First-principles data

compound & space group & theory & ΔH$_{f}$ [eV per atom] \\
\hline
monoclinic Ca$_{3}$Zn$_{2}$Si$_{4}$ & No. 12 & DFT (r2SCAN) & -0.51 \\
trigonal ordered Rb$_{0.5}$K$_{1.5}$NaAs & No. 156 & hybrid DFT (HSE06) & -0.41 \\
Sc3HfZr2Ir6 & Cmmm & PET-OMat-S (machine-learned potential) & -0.95 \\
monoclinic La$_{2}$Mn$_{2}$CGe$_{2}$ & No. 12 & DFT-PBEsol & -0.54 \\